compound & case & functional & remark & enthalpy of reaction at 298 K [eV] \\
\hline
reaction Ir(acac)(CO)2(g) + AlH(CH3)2(g) → IrAl(s) + CH3C(O)CHCCH2(g) + 1/3 CH3CCH(g) + 3 CO(g) + 10/3 H2(g) & acac: acetylacetonate & ωB97M(2) with measured sublimation enthalpies and rev-vdW-DF2's formation energy of the solid & the same calculation in ωB97M-V missed its lab check & 3.26 \\
reaction MoO2(acac)2(g) + 1/3 HCOOH(g) → Mo(s) + 11/3 CH3CHO(g) + 3 CO(g) & acac: acetylacetonate & ωB97M(2) with measured sublimation enthalpies & the same calculation in ωB97M-V missed its lab check & 4.55 \\
the reaction RuOF4(g) + 2 H2O(g) → Ru(s) + 3/2 O2(g) + 4 HF(g) & - & ωB97M-V with measured sublimation enthalpies & this method missed its lab check & 0.85 \\
reaction 2 WOF4(g) + 3 SiHCl3(g) + 3 H2(g) → W(s) + WO2F2(g) + 3 SiF2(g) + 9 HCl(g) & - & ωB97M(2) with measured sublimation enthalpies & the same calculation in ωB97M-V missed its lab check & 6.84 \\